Formula & Case & Theory & Remark & Result \\
\hline
adsorbed atomic Ni on Al-terminated Ni$_{2}$Al$_{3}$(10$\bar{1}$1) & - & rev-vdW-DF2 & a site beneath the surface is lower & Bader net charge Q$_{ads}$ -1.87 e; work function shift on adsorption at 1 adsorbate per 1.21 nm² 0.10 eV; highest harmonic wavenumber of the adsorbate 194 cm^-1 \\
H interstitial in amorphous In-Ga-Sn-O (In:Ga:Sn = 4:1:1) & no. of sampled sites that can trap electrons: 18, Fermi level position: CBM & DD-PBE0 & a learned potential made the glass; not checked against measurements & proportion of sites with a stable charge of +1 100 % \\
cubic zinc sulfide & silicon interstitial migration, path: the lowest for long-range travel, charge 0 & r²SCAN & not checked against measurements & migration barrier 0.59 eV \\
gas-phase dissociation PdH(hfac) → Pd(hfac) + H & hfac: hexafluoroacetylacetonato & r2SCAN-D4//ωB97X-D3(BJ) & not checked against measurements & BDE(0 K) 2.28 eV \\